Crystal; Space group; Theory; Remark; net magnetization [μB/atom]
Mg3V2O8; C2/m, No. 12; r2SCAN+rVV10; -; 0.0
Sc6HO; P-31c, No. 163; DFT (r2SCAN); the magnetic order is undecided; 0.0
CrSi2-type TaGe2; -; DFT-PBEsol; -; 0.0
Sr4Pd5Zn3; P-6m2; DFT (r2SCAN); -; 0.0